formula	space group	case	theory	result
dysprosium chromate(V) (DyCrO4)	I4_1/amd, no. 141	(101)-oriented surface, outermost layer O, subsurface CrO and O	DFT (r2SCAN)	work function φ 5.55 eV
A-lanthanum sesquioxide	-	zirconium-hydrogen pair (Zr_La–H_i)	PBE0	complex binding energy (energy cost of separating the pair) for Zr_La[1+] + H_i[1+] -> (Zr_La–H_i)[2+] 0.43 eV; complex binding energy (energy cost of separating the pair) for Zr_La[1+] + H_i[1−] -> (Zr_La–H_i)[0] 0.38 eV; complex binding energy (energy cost of separating the pair) for Zr_La[1−] + H_i[1−] -> (Zr_La–H_i)[2−] 0.21 eV
4H-carborundum	P6_3mc, no. 186	chlorine at an interstitial site (Cl_i)	hybrid DFT (HSE06)	ε(0/1+) − E_v 2.78 eV; E_c − ε(0/1+) 0.36 eV
C6H8Cl2O4Pb2	P2_1/c, no. 14	(011)-oriented surface, outermost layer Cl, subsurface Cl, a half layer of Pb, H, HO, H5O, C, PbH, C3O, C, CO and Cl, from the bulk band edges	r²SCAN+rVV10	ionisation energy 7.40 eV
AgInTeSe	Cc, no. 9	-	r²SCAN+rVV10 with HSE06 band edges	Fermi-level limit for hole doping measured upward from the top of the valence band 0.03 eV; n-type Fermi-level limit below the conduction band edge 0.02 eV
orthorhombic distrontium silicide	Pnma, no. 62	(001)-oriented surface, outermost layer Sr, subsurface Si	DFT (r2SCAN)	vertical relaxation of surface strontium (negative towards the centre of the slab) -0.10 Å
PdGeSeS2	C2/m, no. 12	(001)-oriented surface, outermost layer S, subsurface Ge, from the bulk band edges	hybrid DFT (HSE06)	ionisation energy 6.56 eV
ThReB4	Cmmm	(010) surface, ending in Th over 2 B	DFT (r2SCAN)	vertical relaxation of surface thorium (negative towards the centre of the slab) -0.01 Å